{"compound": "InGaZnO4 quenched into the amorphous state at 270 K ps⁻¹", "system": "O atom (neighbours Zn at 1.87 Å (which has 4 O), Zn at 1.93 Å (4 O), In at 2.09 Å (6 O); 2.57 Å from the defect) at interstitial H (charge 0; as H on metal; nearest metals Zn at 1.7 Å, Zn at 1.9 Å, In at 2.7 Å, Ga at 2.9 Å and Ga at 3.1 Å)", "method": "r2SCAN", "remark": "a learned potential made the glass; the structure isn't a minimum in HSE06; this form is never the stable one in HSE06", "isotropic ¹⁷O hyperfine coupling [MHz]": -18.4, "principal ¹⁷O hyperfine value (smallest in size) [MHz]": 0.4, "principal ¹⁷O hyperfine value (middle in size) [MHz]": 0.7, "principal ¹⁷O hyperfine value (largest in size) [MHz]": -56.2}